Simulation summary

When Y$_{2}$Se$_{2}$S [Immm] is calculated with phonons at Γ and the response to a field (r2SCAN), the static permittivity, as AMSET was given it is 14.9 and the polar phonon's effective energy is 34 meV. When CuAu$_{2}$PO$_{4}$ [P1] is calculated with hybrid DFT (HSE06), the formation energy is -0.97 eV per atom. We ran DFT (r2SCAN) on W$_{2}$Fe$_{21}$C$_{6}$ [Fm-3m] and found that its formation energy is 0.14 eV per atom. When Sc2CoIn8 [P4/mmm] is calculated with DFT (r2SCAN), the density is 7.48 g/cm³, the energy above competing phases is 0 meV/atom, the cohesive energy is 3.20 eV/atom and the states at Fermi level is 0.39 per eV per atom.